Calculated properties

r²SCAN predicts that the Σ13 (320)[001] symmetric tilt grain boundary in bcc Nb has a minimum Nb-Nb internuclear distance of 2.55 Å.